DFT results

TaNbTe4 [P-3m1] was studied in PBE+D3(BJ), where its formation enthalpy equals -0.37 eV atom⁻¹.
An ultrathin sheet of Sb2SeTe2 (biaxial strain ε∥ = +0.5%) was studied in GGA-PBE, where its ΔE vs. the undeformed cell equals 0.338 meV per atom and its mean normal membrane stress (tension positive) equals 0.384 N/m.
Within SevenNet-0 (machine-learned potential), ZrMoN2 [P-6m2] (ε_biax = +2% in the (10-10) plane) is found to have a ΔE vs. the undeformed cell of 10.27 meV per atom and an avg. in-plane stress (+ = tension) of 7.620 GPa.
copper thiophosphate [Pm] (ε_biax = +1.6% in the (001) plane) was studied in r2SCAN meta-GGA, where its average DOS within approximately ±0.2 eV of the Fermi level equals 0.408 states/eV per atom, its ΔE vs. the undeformed cell equals 4.128 meV per atom and its avg. in-plane stress (+ = tension) equals 2.439 GPa.
Zn2InAl3O8 [Cm] (+2% strain along [100], no Poisson relaxation) was studied in GGA-PBE, where its mean distance to the closest neighbouring atom equals 1.944 angstrom, its shortest O nearest-neighbour distance equals 1.828 angstrom and its largest O–ligand distance in the first coordination shell equals 2.236 angstrom.
Within DFT-LDA, PZT 50/50 [Pmm2] (ε_biax = +2% in the (010) plane) is found to have a volume per atom of 13.5 Å³ per atom.
In experiments on KAs2 (phase not stated), the formation enthalpy is -127.2 kJ/mol (298 K). KAs2 [Fd-3m] was studied in MACE-MPA-0 (machine-learned potential), where its formation enthalpy equals -0.15 eV atom⁻¹.
thiospinel CuIr2S4 [Fd-3m] (ε_biax = -3% in the (001) plane) was studied in PET-OMAD-S (machine-learned potential), where its ΔE vs. the undeformed cell equals 18.85 meV per atom and its avg. in-plane stress (+ = tension) equals -6.267 GPa.